Calculated properties

Task: estimate the r²SCAN+rVV10 result for Pb6S5 in C2/m.
Answer: shear modulus 19 GPa and Young's modulus 51 GPa

Task: estimate the r²SCAN+rVV10 result for Sm2InGe2 in P4/mbm.
Answer: shear modulus 41 GPa and Young's modulus 105 GPa

Task: estimate the r2SCAN meta-GGA result for Pb2 Y1 in I41/amd.
Answer: shear modulus 21 GPa and Young's modulus 55 GPa

Task: estimate the r²SCAN+rVV10 result for TaVO5 in Pnma.
Answer: shear modulus 45 GPa and Young's modulus 121 GPa

Task: estimate the r2SCAN meta-GGA result for C4 Ho3 Ru1 in Immm.
Answer: shear modulus 94 GPa and Young's modulus 237 GPa

Task: estimate the r2SCAN meta-GGA result for C1 Ga3 N3 Si1 in Pm.
Answer: shear modulus 115 GPa and Young's modulus 287 GPa

Q: What does r2SCAN meta-GGA give for CdSc2O4 in Fd-3m?
A: The shear modulus is 59 GPa and the Young's modulus is 158 GPa.

Q: What does r2SCAN meta-GGA give for Zr3InC2 MAX phase?
A: The shear modulus is 104 GPa and the Young's modulus is 253 GPa.